Computed values

At the RPA+ on HSE06's orbitals level, Sb migration by the interstitial mechanism in SiGe (ordered zinc-blende, charge -1) (remark: HSE06's own value at that k-point differs by 0.69 eV from that with the cell's usual sampling, so the defect's levels disperse or its state differs; The program warned of gap_may_close) shows a barrier height for (1 -1 -1) in-plane migration of 0.92 eV.
According to RPA+ on r²SCAN's orbitals, Pd_i diffusion in AlAs (aluminum arsenide) (neutral charge state) (remark: The lowest form's or the saddle's largest moves, in the smaller cell and then in HSE06, add up to over 0.8 Å, so HSE06's value is less sure) has an activation energy for 3D migration of 0.13 eV.
According to DFT-HSE06, Zn_i diffusion in orthorhombic yttrium fluoride in Pnma, No. 62 (neutral charge state) has an energy barrier for migration along [0 1 0] of 0.41 eV.
According to HSE06 on a learned potential's paths, S migration by the interstitial mechanism in Cd3BeS4 in I-42m (path: the easiest) has a migration energy barrier of 0.44 eV.
According to DFT-HSE06, Mg_i diffusion in bixbyite yttrium oxide in Ia-3, No. 206 (2+ charge state) has a migration barrier for 3D diffusion of 1.10 eV.
At the DFT-r2SCAN level, Ag_i diffusion in θ-alumina in C2/m, No. 12 (1+ charge state) (remark: The lowest form's or the saddle's largest moves, in the smaller cell and then in HSE06, add up to over 0.8 Å, so HSE06's value is less sure) shows an energy barrier for migration along [0 1 0] of 0.20 eV, an activation barrier for migration along the (2 0 1) plane (upper bound) of 2.77 eV and an upper bound for the barrier height of long-range 3-D migration of 2.81 eV.
At the DFT-r2SCAN level, vacancy-mediated C diffusion on the O sublattice in zircon-type ZrSiO4 in I4_1/amd, No. 141 (2- charge state) shows a migration barrier for 3D diffusion of 3.95 eV and a maximum saddle-point energy of jumps in which the solute moves of 3.95 eV.
At the DFT-HSE06 level, Mo migration by the interstitial mechanism in In2O3 (bixbyite, charge +6) (remark: r2SCAN's barrier changed by -0.56 eV from the smaller supercell to the larger, so it may not be converged in the cell's size; In r2SCAN another form that isn't compact lies up to 0.7 eV below the one that the barrier counts from; The lowest form's or the saddle's largest moves, in the smaller cell and then in HSE06, add up to over 0.8 Å, so HSE06's value is less sure; r2SCAN's value in the smaller cell, where this and the later corrections are taken, differs from the larger cell's by 0.56 eV; this method missed its lab check) shows an activation energy for 3D migration of 2.17 eV.
At the DFT-r2SCAN level, Ni migration by the interstitial mechanism in ZnTe (zinc-blende, charge 0) (remark: this method missed its lab check) shows an activation energy for 3D migration of 0.40 eV.
At the r²SCAN on a learned potential's paths level, O vacancy migration in Ta2O5 (tantalum pentoxide) in C2/m, No. 12 (ion charge: -2, path: the easiest) shows a migration energy barrier of 1.27 eV.
At the DFT-HSE06 level, Au migration by the interstitial mechanism in Ge (diamond-cubic, charge +1) shows an activation energy for 3D migration of 0.16 eV.
According to DFT-r2SCAN, Al vacancy migration in AlN (aluminum nitride) (3- charge state) (remark: not checked against measurements) has an Em (shortest jump, 3.07 Å) of 2.47 eV.
According to r²SCAN on a learned potential's paths, S vacancy migration in shandite Rh3Sn2S2 in R-3m, No. 166 (path: the easiest) has a migration energy barrier of 1.87 eV.
According to DFT-r2SCAN, C_i diffusion in wurtzite beryllium oxide in P6_3mc, No. 186 (2- charge state) has a migration barrier for 3D diffusion of 1.59 eV.
According to RPA+ on HSE06's orbitals, Al_i diffusion in GaN (gallium nitride) (1+ charge state) (remark: this method missed its lab check) has a barrier height for (0 0 1) in-plane migration of 1.47 eV.
At the RPA+ on HSE06's orbitals level, vacancy-mediated Se diffusion on the As sublattice in ordered zincblende In0.5Ga0.5As (2+ charge state) (remark: The guest and the vacancy have formal charges of one sign, so they may repel, and be kept together only by the definition; The program warned of gap_may_close; this method missed its lab check) shows a barrier height for (0 0 1) in-plane migration of 2.49 eV.
At the DFT-r2SCAN level, He_i diffusion in ZnO (zinc oxide) (neutral charge state) (remark: this method missed its lab check) shows a migration energy barrier in the [0 0 1] direction of 0.93 eV.
According to r²SCAN on a learned potential's paths, Be_i diffusion in zincblende beryllium telluride (ion charge: 2, path: the easiest) has a migration energy barrier of 0.23 eV.
According to DFT-HSE06, Ti migration by the interstitial mechanism in HfO2 (polar orthorhombic, charge +4) (remark: this method missed its lab check) has a migration energy barrier in the [0 0 1] direction of 2.74 eV.
According to DFT-r2SCAN, C_i diffusion in α-quartz germanium dioxide in P3_121, No. 152 (neutral charge state) has an energy barrier for migration along [0 0 1] of 2.72 eV and an upper bound for the barrier height of long-range 3-D migration of 2.89 eV.
At the DFT-HSE06 level, La_i diffusion in InP (indium phosphide) (3+ charge state) shows a migration barrier for 3D diffusion of 0.98 eV.
According to DFT-HSE06, N_i diffusion in ordered ferroelectric Hf0.5Zr0.5O2 in Pc, No. 7 (3- charge state) has an energy barrier for migration along [1 0 0] of 1.30 eV.
According to DFT-r2SCAN, Hf_i diffusion in rhombohedral yttrium oxyfluoride in R-3m, No. 166 (4+ charge state) (remark: r2SCAN's barrier changed by +0.34 eV from the smaller supercell to the larger, so it may not be converged in the cell's size; In r2SCAN the search met a form with two or more host atoms on other elements' sites, 3.1 eV under the path's top; The lowest form's or the saddle's largest moves, in the smaller cell and then in HSE06, add up to over 0.8 Å, so HSE06's value is less sure) has a migration energy for two-dimensional diffusion in the (0 0 1) plane of 3.50 eV and an upper bound for the barrier height of long-range 3-D migration of 4.56 eV.
According to DFT-r2SCAN, O vacancy migration in rutile tin dioxide (2+ charge state) (remark: not checked against measurements) has an activation energy for one hop over the second-shortest distance (2.92 Å) of 1.37 eV.